First-principles data

RPBE//rev-vdW-DF2 predicts that the reaction Ru(cod)(CO)3* → Ru(CO)3* + cod* on Ru(0001) precovered with 1.3 cod per nm² (1.59 nm² cell, cod: 1,5-cyclooctadiene) (remark: only an estimate, as no saddle converged) has a transition-state energy relative to the gas-phase reactant of 1.85 eV and a coverage-induced shift of the transition-state energy from its clean-surface value, both relative to the gas phase of 0.97 eV.
RPBE//rev-vdW-DF2 gives the reaction CH3OH* → CH2OH* + H* on Ir(111) precovered with 9.7 O per nm² (1.03 nm² cell) (remark: the barrier may be too high, as the path starts above the reactants' lowest state; the layer rearranges into a higher form than its reference, and a lower one may exist; the search may have missed a lower arrangement of the layer) a transition-state energy relative to the gas-phase reactant of 1.53 eV and a coverage-induced shift of the transition-state energy from its clean-surface value, both relative to the gas phase of 0.83 eV.
rev-vdW-DF2 gives the loss of one H atom from adsorbed Rh(CH2CHCH2)3 to the Rh(111) surface, leaving Rh(CH2CHCH2)2(CH2CHCH)* and H*, at an oxygen precoverage of 10.2 atoms per nm² (1.57 nm² cell) (remark: this method missed its lab check on clean surfaces' barriers; any barrier to entering the layer is left out) a transition-state energy relative to the gas-phase reactant of -0.70 eV.
optB88-vdW//rev-vdW-DF2 gives the loss of one Cl atom from adsorbed MoCl4 to the Mo(110) surface, leaving MoCl3* and Cl*, at an aluminum precoverage of 14.3 atoms per nm² (1.12 nm² cell) (remark: the same calculation in rev-vdW-DF2 missed its lab check on clean surfaces' barriers; further bonds break past the saddle) a transition-state energy relative to the gas-phase reactant of -3.14 eV and a coverage-induced shift of the transition-state energy from its clean-surface value, both relative to the gas phase of 2.34 eV.